Simulation summary

DFT (LDA) run on ZrO₂:(Nb,N) in the polar Pca2₁ phase, 6.25% cation-site Nb and 3.12% anion-site N, zero stress, one Zr₃₀Nb₂O₆₂N₂ special quasirandom structure (SQS) (remark: not checked against measurements) finished: cell length a = 5.210 Å, unit-cell dimension along the b axis = 5.005 Å, cell length c = 5.028 Å
transition-state theory on rev-vdW-DF2//r2SCAN+rVV10 run on amorphous Si₃N₄, surface groups: 4.3 NH₂/nm² + 4.3 NH/nm², FC6H4NH2 adsorbed, lateral cell area: 1.16 nm² (remark: not checked against measurements; one patch of a glass that a learned potential made; the reference surface relaxed to a lower form; the slab has a lower form) finished: activation energy for molecular desorption from the Arrhenius equation at 250 °C = 0.73 eV, log10 of the molecular desorption rate constant in s⁻¹ at 150 °C = 8.9, log10 of the molecular desorption rate constant in s⁻¹ at 250 °C = 10.5, log10 of the molecular desorption rate constant in s⁻¹ at 350 °C = 11.7, log10 of the molecular desorption rate constant in s⁻¹ at 450 °C = 12.4
rev-vdW-DF2//r2SCAN+rVV10 run on hydroxylated monoclinic ZrO₂(1̄11) with 4.5 bridging OH nm⁻², bis(ethylcyclopentadienyl)ruthenium adsorbed on a full inhibitor layer of butanethiol (bound by BuSH + OH* → C4H9S* + H2O; 3.0 per nm²), less one molecule per cell,, lateral cell area: 1.33 nm² (remark: not checked against measurements; includes a rearrangement of the surface) finished: molecular E_ads, negative for exothermic adsorption = -0.96 eV
DFT-r2SCAN run on amorphous In-Ga-O with In:Ga = 3:1, In atom (bonded to 6 O; 3.36 Å from the defect) at an O vacancy holding one H (charge +1; as H on metal; the missing O was bonded to 1 In and 2 Ga; nearest metals Ga at 2.1 Å, In at 2.3 Å, Ga at 2.7 Å, Ga at 3.3 Å and In at 3.5 Å) (remark: not checked against measurements; a learned potential made the glass; without the cell's charged background, about 0.2 eV higher per unit of positive charge; with the core hole its sign may differ) finished: initial-state chemical shift of the In 1s binding energy from its mean in the defect-free film = 0.49 eV, initial-state In 1s core-level binding energy shift relative to the same atom in the defect-free structure = -0.07 eV
DFT-r2SCAN run on Cu in Fm3̄m, Cu-site Nb at the energy barrier top for 1/6[112̄] shear on (111) (remark: not checked against measurements) finished: segregation energy at the site closest to the fault plane (negative = bound) = -0.057 eV, change in fault energy per 1% of sites, estimated for a dilute random solid solution = -2.6 mJ/m²
DFT (LDA) run on wurtzite Al₀.₇₅Sc₀.₂₅N with 8.33% Y on the cation sublattice, (0001)-oriented film at +2% biaxial strain, single Al₃₂Sc₁₂Y₄N₄₈ special quasirandom structure (remark: not checked against measurements) finished: piezoelectrically stiffened longitudinal sound velocity along the c axis = 8.23 km s⁻¹
binary-encounter-Bethe (BEB) theory on Hartree-Fock orbitals with an ωB97M-V threshold run on gaseous InEt2(hmds), name: (bis(trimethylsilyl)amido)diethylindium (INCA-1) (remark: not checked against measurements) finished: peak electron-impact TICS = 40.3 Å², electron energy at the peak of the ionisation cross section = 74 eV
DFT-HSE06 run on Ge, single vacancy (VGe), at the measured lattice, charge -1, spin 1/2, about Cs symmetry, nucleus: Ge with 4 Ge at 2.46 to 2.53 Å, 5.75 Å from the atom with the most spin (remark: probably depends on the cell's size; sensitive to the k-mesh) finished: ∫(ρ↑ − ρ↓) dV over the atom's Voronoi cell = 0.036 electrons, s-projected spin magnetization within the atom's PAW sphere = 0.005 electrons, p contribution to the site's PAW-sphere spin magnetisation = 0.018 electrons
r2SCAN+rVV10//rev-vdW-DF2 run on reaction Cu(CH3N(CH3)CH2C(CH3)O)(dmap)* → Cu(dmap)* + CH3N(CH3)CH2C(CH3)O* on Al-terminated θ-CuAl2(001), dmap: 1-dimethylamino-2-propoxide (remark: the same calculation in rev-vdW-DF2 missed its lab check; a bond is so stretched that an adsorbate may be little more than its pieces; an earlier saddle may be higher) finished: forward barrier E_a,fwd, referenced to the adsorbed reactant = 0.29 eV
DFT-r2SCAN run on B-substituted SiGe (F-43m, 3.12% B occupancy on the Si site, 7.3×10²⁰ cm⁻³), ordered-alloy model without spin-orbit coupling, periodic arrangement of neutral dopant atoms, undoped bulk r2SCAN cell dimensions (remark: not checked against measurements) finished: distance of the Fermi level below the top of the valence band when as many holes are added to the undoped host's rigid bands = 0.296 eV, rigid-band density of states at the Fermi level of the undoped host at the same hole concentration = 4e+21 per eV per cm³
HSE06 on r2SCAN geometries run on am-InGaZnO₄, In atom (bonded to 5 O; 3.87 Å from the defect) at interstitial H (charge +1; as a hydroxyl; nearest metals Zn at 2.3 Å, Zn at 2.4 Å, Zn at 2.5 Å, In at 2.5 Å and In at 2.7 Å) (remark: such values missed their lab check, which had only other elements; a learned potential made the glass; the sign means little, as η is near 1) finished: ¹¹⁵In nuclear quadrupole coupling constant (C_Q) = 280 MHz
ωB97M-V/SMD//B3LYP-D4 run on third transition state in the aqueous cleavage of the Si-Si bond of Si(OSiH3)2(SiH3)-SiH3 (a cluster model of silicon under its native oxide) by F⁻, 3 further explicit waters, etchant at 1 mol/L, associative path; at this point: H transfer finished: IAO-derived charge of the silicon center = 1.57 e, net atomic charge of the leaving Si from IAO population analysis = 0.07 e
rev-vdW-DF2 run on elementary step SiF₃* + * → SiF₂* + F* on TaSi₂(101̄2) with Si termination (remark: not checked against measurements) finished: surface reaction energy ΔE, each adsorbate in its own cell = 0.42 eV
r2SCAN-D4/SMD//B3LYP-D4 run on aqueous cleavage of the Si-Si bond of SiH2(OH)-SiH2BH3⁻ (a cluster model of boron-doped silicon) by HF2⁻, 3 additional explicit water molecules, 1 M etchant, associative mechanism (remark: this method missed its lab check; continuum solvation is poor at so high a charge) finished: ΔG‡ at 25 °C (maximum rise in G from the reactants or any prior minimum) = 115.1 kJ mol⁻¹, log10 of the Eyring rate constant per bond (s⁻¹) at 25 °C and 1 M etchant = -7.4
ωB97M-V//ωB97X-D3(BJ) run on the gas-phase dissociative ionization e⁻ + GeH(OMe) → Ge(OMe)⁺ + H + 2 e⁻ (remark: not checked against measurements) finished: thermochemical threshold at 0 K = 9.32 eV
LAK on r2SCAN geometries run on amorphous InGaZnO_x (In/Ga/Zn molar ratio 2/1/1), O atom (bonded to 4 In; 2.96 Å from the defect) at interstitial H (charge +1; as a hydroxyl; nearest metals Zn at 2.3 Å, In at 2.6 Å, In at 2.7 Å, In at 2.9 Å and In at 2.9 Å) (remark: such values missed their lab check; a learned potential made the glass) finished: electric quadrupole coupling constant C_Q of the O-17 nucleus = -2.50 MHz
DFT-r2SCAN run on beta-SiC, zinc-on-carbon substitution (ZnC) (remark: this charge state isn't settled) finished: Bader charge on Zn for defect charge state q = +2 = -0.46 e, Bader charge on Zn for defect charge state q = +1 = -0.65 e, Bader charge on Zn for defect charge state q = 0 = -0.82 e
CCSD(T)//ωB97X-D3(BJ) run on the gas-phase dissociative ionization e⁻ + Si(tBu)F2 → Si(tBu)F + F⁺ + 2 e⁻ (remark: not checked against measurements) finished: thermochemical threshold at 0 K = 22.55 eV
HSE06 on r2SCAN geometries run on amorphous InGaZnO_x (In/Ga/Zn molar ratio 4/1/1), O atom (neighbours Ga at 1.90 Å (which has 6 O), Zn at 1.96 Å (5 O), In at 2.02 Å (5 O); 3.18 Å from the defect) at an O vacancy (charge +2; the missing O was bonded to 3 In and 1 Zn; nearest metals In at 2.4 Å, In at 2.6 Å, Zn at 2.6 Å, In at 2.7 Å and In at 3.3 Å) (remark: such values missed their lab check; a learned potential made the glass) finished: electric quadrupole coupling constant C_Q of the O-17 nucleus = -5.30 MHz, asymmetry η_Q of the quadrupole coupling tensor = 0.81
r2SCAN molecular dynamics run on Si in Fd3̄m, recoil event initiated on the silicon sublattice, 144-atom simulation box at 0 K, one trajectory at recoil energy 20.6 eV, 4 bonded Si neighbours, knock-on along [-0.17 -0.23 1] at 39° to the direction towards one of them, Si atom 1.8 Å forward along the recoil axis and 1.5 Å off it finished: time to peak potential energy = 94.3 fs, recoil atom displacement at peak potential energy = 4.08 Å, d_min(Si–Si) reached in the cell = 1.77 Å
r2SCAN+rVV10 run on wurtzite Al₀.₆₇Sc₀.₃₃N with 8.33% Ga on the cation sublattice, (0001)-oriented film at -1% biaxial strain, single Al₂₈Sc₁₆Ga₄N₄₈ special quasirandom structure finished: Al effective coordination number = 4.0, mean Al bond length = 1.900 Å, Sc effective coordination number = 4.0, mean Sc bond length = 2.066 Å, Ga effective coordination number = 4.0, mean Ga bond length = 1.952 Å
r2SCAN-D4//ωB97X-D3(BJ) run on reaction Pt(OH)(g) + e⁻ → Pt⁻(g) + OH(g) (remark: not checked against measurements) finished: thermochemical threshold at 0 K = 1.23 eV
DFT (LDA) run on Mg-doped monoclinic HfO₂ (P21/c) with Mg on 3.12% of cation sites and charge-compensating vacancies on 1.56% of O sites, zero stress, one Hf₃₁MgO₆₃ special quasirandom structure (SQS) finished: direction-averaged clamped-strain static permittivity = 17.1, smallest principal component of the clamped static dielectric tensor = 14.1, intermediate principal component of the static permittivity tensor (clamped) = 17.8, largest principal static dielectric constant at fixed strain = 19.4
DFT-r2SCAN run on 2H-WSe₂, hydrogen-nitrogen pair (Hᵢ–N_{Se}), 2H polytype, at the measured lattice, charge 0, atom: W with 1 N at 2.10 Å and 5 Se at 2.53 Å, 2.1 Å from the defect finished: ground-state partial charge on tungsten from Bader analysis = 1.27 e, W Bader charge variation ΔQ with respect to the perfect lattice = 0.17 e